With optPBE-vdW, we obtain for ZnPb5Se6 (space group C2/m) a formation enthalpy of -0.5 eV per atom.
Calculations on TlLa2MgN (space group P4/mmm) with PBEsol+SOC (remark: doubtful: it includes the strain energy of another functional's geometry) yield a formation enthalpy of -0.8 eV per atom.